Computed values

DFT-PBEsol predicts that triclinic LuSc5Se4S4 (P-1, triclinic) has an electronic DOS in a window of about ±0.4 eV centered on the Fermi energy of 0.290 states/eV per atom.
revTPSS predicts that alpha-Mg2C3 has an effective mass of electrons of 0.45 mₑ.
DFT-r2SCAN predicts that orthorhombic FeNi5Pd (Imm2, orthorhombic) has a net magnetic moment μ of 0.98 Bohr magnetons per atom.
GW (G0W0@HSE06) gives monoclinic Rb4NaLiB2P4 (Cm, monoclinic) an E_onset (α = 10 μm⁻¹) of 3.500 eV, an optical reflectance for 589 nm light of 14.72 %, a refractive index at a wavelength of 589 nm of 2.245, an absorption index k at 589 nm of 0.000, a refractive index at a wavelength of 193 nm of 1.859 and an absorption index k at 193 nm of 1.094.